Simulation summary

We ran DFT-r2SCAN on an O atom (bonded to 2 In and 1 Ga; 3.64 Å from the defect) at an O vacancy holding two H (charge +2; as one H on metal and a hydroxyl; the missing O was bonded to 1 Ga and 2 Zn; nearest metals Ga at 1.8 Å, Zn at 2.5 Å, Zn at 2.8 Å, In at 3.1 Å and Ga at 3.7 Å) in low-density amorphous structure of InGaZnO4 at 4.75 grams per cubic centimetre (remark: such values missed their lab check; a learned potential made the glass; the sign means little, as η is near 1) and found that its oxygen-17 quadrupolar coupling C_Q is -3.56 MHz and its ηQ is 0.92.